Simulation summary

Calculations on a neutral missing La atom (v_La) in lanthanum yttriate (LaYO₃) in P6̄m2 (30 atoms per supercell) with optB88-vdW yield a net spin moment of the cell of 2.999 μB and a largest spin moment on one atom of 0.192 μB.
Calculations on a substitutional B impurity at the Ga site (B_Ga) in zinc blende gallium(III) antimonide (1 out of 16) with r²SCAN yield a lattice constant a of 6.075 Å, a mean distance from the doped site to its 4 nearest neighbours of 2.356 Å and a change in volume per atom of -2.727 %.